Simulation summary

Within r2SCAN+rVV10, Y3IrI3 (space group P21/m) is found to have a mass per unit volume of 6.26 g/cm³, a formation energy with respect to competing phases of -19 meV per atom, a cohesive energy of 4.88 eV/atom and a total DOS at the Fermi energy of 0.40 per eV per atom.

Within r2SCAN, YCrB4 (space group Cmmm) is found to have a mass per unit volume of 5.18 g/cm³, a formation energy with respect to competing phases of -109 meV per atom, a cohesive energy of 6.09 eV/atom and a total DOS at the Fermi energy of 0.04 per eV per atom. As measured, YCrB4 (YCrB4 type, Pbam) has a density of 5.14 g/cm³.

hexagonal Pd3Mn3Si2As (space group P-62m, no. 189) was studied in r2SCAN, where its mass per unit volume equals 7.62 g/cm³, its formation energy with respect to competing phases equals 83 meV per atom, its cohesive energy equals 4.25 eV/atom and its total DOS at the Fermi energy equals 0.31 per eV per atom.

Within r2SCAN, monoclinic rhodium vanadium oxide (RhVO4) (space group Cc, no. 9) is found to have a mass per unit volume of 5.84 g/cm³ and a cohesive energy of 5.42 eV/atom.

DyGeBO5 (space group P31) was studied in PBEsol, where its mass per unit volume equals 6.16 g/cm³.

Within r2SCAN+rVV10, CaB2 (space group P6/mmm) is found to have a mass per unit volume of 2.82 g/cm³, a formation energy with respect to competing phases of 168 meV per atom, a cohesive energy of 5.16 eV/atom and a total DOS at the Fermi energy of 0.29 per eV per atom.

tetragonal radium gold hydride (RaAuH2) (space group I4/mcm, no. 140) was studied in r2SCAN+rVV10, where its mass per unit volume equals 9.54 g/cm³, its formation energy with respect to competing phases equals 53 meV per atom, its cohesive energy equals 2.96 eV/atom and its total DOS at the Fermi energy equals 0.29 per eV per atom.

Within optB86b-vdW, trigonal strontium lanthanum nitride (Sr2LaN2) (space group P-3m1, no. 164) is found to have a mass per unit volume of 4.66 g/cm³, a formation energy with respect to competing phases of 5 meV per atom and a total DOS at the Fermi energy of 0.20 per eV per atom.

Within r2SCAN, cubic barium thorium fluoride (BaThF6) (space group Pm-3, no. 200) is found to have a mass per unit volume of 7.79 g/cm³, a formation energy with respect to competing phases of 216 meV per atom and a cohesive energy of 5.82 eV/atom. When BaThF6 (phase not stated) is measured, the density is 6.7 g/cm³.

tetragonal calcium lanthanum beryllium silicide (CaLaBe4Si4) (space group P4/mmm, no. 123) was studied in r2SCAN, where its mass per unit volume equals 3.48 g/cm³, its formation energy with respect to competing phases equals 66 meV per atom, its cohesive energy equals 4.29 eV/atom and its total DOS at the Fermi energy equals 0.28 per eV per atom.

RbSnF3 (space group R3m) was studied in r2SCAN, where its mass per unit volume equals 3.34 g/cm³, its formation energy with respect to competing phases equals 66 meV per atom and its cohesive energy equals 3.97 eV/atom.

rhombohedral HgLiAs2O6 (space group R-3, no. 148) was studied in r2SCAN+rVV10, where its mass per unit volume equals 6.04 g/cm³, its formation energy with respect to competing phases equals 3 meV per atom and its cohesive energy equals 3.99 eV/atom.

Cr2Ir2C (space group R-3m) was studied in r2SCAN, where its mass per unit volume equals 14.58 g/cm³, its formation energy with respect to competing phases equals 123 meV per atom, its cohesive energy equals 5.84 eV/atom and its total DOS at the Fermi energy equals 0.58 per eV per atom.

Ba3BiN (space group P63/mmc) was studied in r2SCAN+rVV10, where its mass per unit volume equals 6.30 g/cm³, its formation energy with respect to competing phases equals -160 meV per atom and its cohesive energy equals 3.89 eV/atom.

rhombohedral Zr2CO (space group R-3m, no. 166) was studied in r2SCAN, where its mass per unit volume equals 6.90 g/cm³, its cohesive energy equals 7.43 eV/atom and its total DOS at the Fermi energy equals 0.26 per eV per atom.

Within r2SCAN+rVV10, orthorhombic palladium chloride (PdCl3) (space group Immm, no. 71) is found to have a mass per unit volume of 4.11 g/cm³, a cohesive energy of 2.72 eV/atom and a total DOS at the Fermi energy of 0.42 per eV per atom.

Within r2SCAN, Sr5Ga5Si3H2 (space group R3m) is found to have a mass per unit volume of 4.21 g/cm³, a formation energy with respect to competing phases of 30 meV per atom, a cohesive energy of 3.36 eV/atom and a total DOS at the Fermi energy of 0.27 per eV per atom.

Within r2SCAN, orthorhombic NbO2F (space group Cmmm, no. 65) is found to have a mass per unit volume of 3.67 g/cm³ and a cohesive energy of 6.28 eV/atom. Experiment gives NbO2F (cubic, Pm-3m) a density of 4 g/cm³ (298 K).

LiNbO2 (space group P63/mmc) was studied in r2SCAN, where its mass per unit volume equals 5.75 g/cm³.

monoclinic Sn2SO4F2 (space group C2/c, no. 15) was studied in r2SCAN+rVV10, where its mass per unit volume equals 4.60 g/cm³, its formation energy with respect to competing phases equals 126 meV per atom and its cohesive energy equals 4.37 eV/atom.

tetragonal intermetallic RhZn2 (space group I4/mmm, no. 139) was studied in r2SCAN, where its mass per unit volume equals 9.61 g/cm³, its formation energy with respect to competing phases equals 55 meV per atom, its cohesive energy equals 3.17 eV/atom and its total DOS at the Fermi energy equals 0.24 per eV per atom.

Within r2SCAN, monoclinic scandium chromium oxide (Sc2CrO6) (space group C2/c, no. 15) is found to have a mass per unit volume of 3.91 g/cm³ and a cohesive energy of 6.01 eV/atom.

orthorhombic CsBTeS (space group Immm, no. 71) was studied in r2SCAN+rVV10, where its mass per unit volume equals 3.59 g/cm³ and its cohesive energy equals 3.86 eV/atom.

ilmenite-type SnCdO3 was studied in r2SCAN, where its mass per unit volume equals 7.13 g/cm³, its formation energy with respect to competing phases equals 1 meV per atom and its cohesive energy equals 4.21 eV/atom. As measured, SnCdO3 (perovskite type, Pnma) has a density of 7.615 g/cm³ (X-ray cell volume).

Within r2SCAN+rVV10, tetragonal cesium magnesium indium phosphide (Cs2Mg4In2P3) (space group I4/mmm, no. 139) is found to have a mass per unit volume of 3.53 g/cm³, a cohesive energy of 2.86 eV/atom and a total DOS at the Fermi energy of 0.25 per eV per atom.

tetragonal titanium rhenium carbide (Ti2ReC) (space group P4/mmm, no. 123) was studied in r2SCAN, where its mass per unit volume equals 9.14 g/cm³, its cohesive energy equals 6.68 eV/atom and its total DOS at the Fermi energy equals 0.673 per eV per atom.

Within r2SCAN+rVV10, BaCuBi3 (space group Pm-3m) is found to have a mass per unit volume of 8.86 g/cm³, a cohesive energy of 3.05 eV/atom and a total DOS at the Fermi energy of 0.586 per eV per atom.

Within r2SCAN+rVV10, tetragonal mercury gallium selenide (HgGa2Se4) (space group I-42m, no. 121) is found to have a mass per unit volume of 6.16 g/cm³ and a cohesive energy of 3.10 eV/atom. As measured, HgGa2Se4 (tetragonal, I-4) has a density of 6.1 g/cm³.

Within r2SCAN, Na2Si(O2)3 (space group P321) is found to have a mass per unit volume of 2.65 g/cm³, a formation energy with respect to competing phases of 432 meV per atom and a cohesive energy of 3.93 eV/atom.

Within r2SCAN, HgNb2O6 (space group C2/m) is found to have a mass per unit volume of 6.52 g/cm³, a formation energy with respect to competing phases of 8 meV per atom and a cohesive energy of 5.72 eV/atom.

Within r2SCAN, BaPtBi (space group P-6m2) is found to have a mass per unit volume of 9.55 g/cm³, a formation energy with respect to competing phases of -10 meV per atom, a cohesive energy of 4.22 eV/atom and a total DOS at the Fermi energy of 0.67 per eV per atom.

Within r2SCAN, hexagonal intermetallic MoAl5 (space group P6322, no. 182) is found to have a mass per unit volume of 4.22 g/cm³, a formation energy with respect to competing phases of -15 meV per atom, a cohesive energy of 4.20 eV/atom and a total DOS at the Fermi energy of 0.16 per eV per atom. In experiments on MoAl5 (phase not stated), the density is 3.981 g/cm³ (X-ray).